Computed values

| Formula | Case | Method | Remark | Result |
|---|---|---|---|---|
| Co impurity at the fcc-Cu Σ13(431)[-111] STGB | Γ = 1/0.98 atoms/nm² | DFT-PBEsol | only its sign in r2SCAN was checked against measurements | effect of solute on work of separation, per solute atom, Rice-Wang (positive = cohesion-enhancing, negative = embrittling), ground-state solute site on either fracture surface -0.15 eV |
| Au segregated at the Σ9 (114)[1-10] symmetric tilt grain boundary in bcc Mo | Γ = 1/0.84 atoms/nm² | DFT (r2SCAN) | only its sign was checked against measurements | Rice-Wang embrittlement energy per solute atom, signed negative for embrittlers and positive for cohesion enhancers, solute not redistributed after cleavage -0.92 eV; change in ideal work of separation per area, solute remaining where cleavage leaves it -0.17 J/m^2 |
| Co at the Σ7 (21-30)[0001] symmetric tilt grain boundary in hcp Ru | one solute atom per 0.61 nm² | RPBE | only its sign in r2SCAN was checked against measurements; the host has moments that may be an artifact | effect of solute on work of separation, per solute atom, Rice-Wang (positive = cohesion-enhancing, negative = embrittling), ground-state solute site on either fracture surface -0.28 eV |